Calculated properties

GGA-PBEsol predicts that ZnBe3S2Se2 in R3m has a c13 of 41.65 GPa, a c33 of 178.8 GPa, a c44 of 41.81 GPa, a VRH Poisson's ratio of 0.255, a polycrystalline longitudinal sound velocity of 6.106 km s⁻¹ and a v_t (polycrystal) of 3.501 km s⁻¹.